hybrid DFT (HSE06) predicts that the complex formed by substitutional beryllium on the gallium site and substitutional chlorine on the oxygen site in beta-Ga$_2$O$_3$ (C2/m) (remark: another spin is within 0.1 eV) has a M$_{tot}$ (q = +2) of 0 Bohr magnetons.
hybrid DFT (HSE06) gives the complex formed by substitutional magnesium on the hafnium site and substitutional magnesium on the hafnium site in ZrHfO$_4$ (Pc) (ordered alloy structure) (remark: the host may rearrange around Mg_Hf–Mg_Hf(-2)) a M$_{tot}$ (q = -2) of 0 Bohr magnetons.